DFT results

Within DFT (PBEsol), Co₂Rh₄Ni₅ (P1̄) is found to have a magnetic moment per atom of 0.7 μ_B/atom. 1T-VTe2 (P-3m1) (spins alternating (10-11) planes) was studied in rev-vdW-DF2, where its magnetic moment per atom equals 0.0 μ_B/atom.